compound	space group	method	bulk modulus K [GPa]
W₃SiGe₅	C2, No. 5	r2SCAN meta-GGA	195
K₂NaInI₄	P2/m, No. 10	DFT (PBEsol)	15
Li3Ta2NbCo3Al3	Imm2	PET-OMat-S+D3(BJ) (machine-learned potential)	159
RuCo₂CuAl₄	I4/mmm, No. 139	PET-OMat-S (machine-learned potential)	165